Simulation summary

Formula; Case; Theory; Remark; Result
reaction Ru(Me-amd)2(CO)2* → Ru(Me-amd)(CO)2* + Me-amd* on Ru(0001) precovered with 4.4 C2H5 per nm²; 1.59 nm² cell, Me-amd: N,N'-dimethylacetamidinate; RPBE//rev-vdW-DF2; "the layer rearranges into a higher form than its reference, and a lower one may exist; the search may have missed a lower arrangement of the layer; DFT didn't follow the whole path; the reactant is unbound in this method, so this means little"; activation barrier from the adsorbed reactant 0.42 eV
H atom transfer from adsorbed AlH(CH3) to the Al-terminated NiAl(100) surface, leaving Al(CH3)*; -; rev-vdW-DF2; this method missed its lab check; activation barrier from the adsorbed reactant 0.37 eV
elementary step Mo(C6H6)(CO)3* → Mo(C6H6)(CO)2* + CO* on Mo(110) in the presence of 9.1 preadsorbed CO per nm²; lateral cell area: 1.75 nm²; r2SCAN+rVV10//rev-vdW-DF2; "the same calculation in rev-vdW-DF2 missed its lab check on clean surfaces' barriers; the barrier may be too high, as the path starts above the reactants' lowest state"; "activation barrier from the adsorbed reactant 1.84 eV; energy of the transition state less that on the clean surface, both relative to the gas 1.88 eV"
surface reaction Al(N(CH3)2)3* -> Al(N(CH3)2)2* + N(CH3)2* on RuAl(100) with Al termination, precovered with 5.0 Cl per nm²; lateral cell area: 1.61 nm²; optB88-vdW//rev-vdW-DF2; "the same calculation in rev-vdW-DF2 missed its lab check on clean surfaces' barriers; the layer rearranges into a higher form than its reference, and a lower one may exist"; activation barrier from the adsorbed reactant 1.50 eV
SiF3CH3* → CH3* + SiF3* on Co/Si-terminated CoSi2(110); -; r2SCAN+rVV10//rev-vdW-DF2; "the same calculation in rev-vdW-DF2 missed its lab check; DFT didn't follow the whole path"; "activation barrier from the adsorbed reactant 0.88 eV; energy of the transition state relative to the gas-phase reactant 0.50 eV"
the reaction Al(N(CH3)2)2(EtCp)* → Al(N(CH3)2)(EtCp)* + N(CH3)2* on Al/Co-terminated CoAl(110); -; rev-vdW-DF2; "this method missed its lab check; an adsorbate's ring lies on the surface, and has nearly left its metal"; activation barrier from the adsorbed reactant 0.94 eV
reaction Rh(hfac)(CO)2* → Rh(hfac)(CO)* + CO* on Rh(100); hfac: hexafluoroacetylacetonate; optB88-vdW//rev-vdW-DF2; the same calculation in rev-vdW-DF2 missed its lab check; "activation barrier from the adsorbed reactant 0.21 eV; energy of the transition state relative to the gas-phase reactant -4.03 eV"
the reaction Ir(acac)(CO)2* → Ir(CO)2* + acac* on Ir(111) precovered with 5.6 NH per nm²; 1.61 nm² cell, acac: acetylacetonate; RPBE//rev-vdW-DF2; "the layer has a lower arrangement that the search missed; the barrier may be far too high, as the path may not begin at the reactant's lowest pose; the layer rearranges into a higher form than its reference, and a lower one may exist; the search may have missed a lower arrangement of the layer; DFT didn't follow the whole path"; "activation barrier from the adsorbed reactant 2.18 eV; energy of the transition state relative to the gas-phase reactant 2.09 eV; energy of the transition state less that on the clean surface, both relative to the gas 1.59 eV"
SiH3N(CH3)2(ads) → N(CH3)2(ads) + SiH3(ads) on TaSi2(10-12) (Si termination, Si precoverage 11.8 nm⁻²); lateral cell area: 1.53 nm²; rev-vdW-DF2; this method missed its lab check on clean surfaces' barriers; "activation barrier from the adsorbed reactant 0.52 eV; reverse activation barrier from the separately adsorbed products 1.14 eV; energy of the transition state relative to the gas-phase reactant -0.55 eV"
HfSi(210) surface reaction SiH2I* → SiHI* + H* (Si-terminated slab, cell edges b < c < a); -; rev-vdW-DF2; "this method missed its lab check; the barrier may be far too high, as the path may not begin at the reactant's lowest pose"; activation barrier from the adsorbed reactant 0.45 eV
reaction Ni(CH3CH(CH2)NC(CH3)NCH(CH3)CH3)* → Ni* + CH3CH(CH2)NC(CH3)NCH(CH3)CH3* on Ni/Si-terminated NiSi(010) (axes b < a < c); -; r2SCAN+rVV10//rev-vdW-DF2; "the same calculation in rev-vdW-DF2 missed its lab check; the barrier may be too low, as DFT didn't follow the whole path"; activation barrier from the adsorbed reactant 1.34 eV
the reaction HN(CH3)2* → N(CH3)2* + H* on Mo/Si-terminated tetragonal MoSi2(110); -; optB88-vdW//rev-vdW-DF2; the same calculation in rev-vdW-DF2 missed its lab check; "activation barrier from the adsorbed reactant 1.39 eV; energy of the transition state relative to the gas-phase reactant -0.01 eV"
step Al(C2H5)3* → Al(C2H5)2* + C2H5* on the (001) surface of η2-CuAl (b < c < a) with Al/Cu termination; -; RPBE//rev-vdW-DF2; "the saddle has no imaginary mode on a rigid slab; the top lies below the separated reactants or products"; "activation barrier from the adsorbed reactant -0.02 eV; energy of the transition state relative to the gas-phase reactant -0.24 eV"
surface reaction Al(CH3)I* → AlI* + CH3* over Al-terminated D0_23-ZrAl3(110); -; r2SCAN+rVV10//rev-vdW-DF2; the same calculation in rev-vdW-DF2 missed its lab check; activation barrier from the adsorbed reactant 0.39 eV
dissociation of TiBr4* into TiBr3* and Br* on the Si-terminated C54 TiSi2(111) surface precovered with 5.9 I atoms/nm²; lateral cell area: 1.36 nm²; r2SCAN+rVV10//rev-vdW-DF2; "the same calculation in rev-vdW-DF2 missed its lab check on clean surfaces' barriers; the layer has a lower arrangement that the search missed; the layer rearranges into a higher form than its reference, and a lower one may exist; only an estimate, as no saddle converged"; activation barrier from the adsorbed reactant 0.30 eV
PF3* → PF2* + F* on Pt(111); -; optB88-vdW//rev-vdW-DF2; the same calculation in rev-vdW-DF2 missed its lab check; "activation barrier from the adsorbed reactant 1.37 eV; energy of the transition state relative to the gas-phase reactant -0.34 eV"